[VASP (PBE)] TaC electrode on a HfO2/SiO2 bilayer (2.75 nm/0.5 nm) with an oxygen plane containing 3 nitrogen and a contact plane containing 1 molybdenum and 3 ruthenium: gate voltage at threshold = 0.536 V, decimal logarithm of the gate-oxide leakage current density = -8.52 A/cm², areal carrier density in the channel = 2.27 10¹²/cm², effective workfunction = 4.74 eV
[drift-diffusion with the PBEsol/HSE06 barrier] TiN on 2.6 nm HfO2 and 0.4 nm SiO2, cap plane with 1 Y, oxygen plane with 2 N: gate voltage at threshold = 0.171 V